Simulation summary

- NaBa16Cu31O32 in C2/m: r2SCAN meta-GGA volume 16.5 Å3/atom
- Hf$_2$AuAl$_3$ in R$\bar{3}$m, #166, (0001) surface: r2SCAN meta-GGA surface energy σ 1.85 J/m²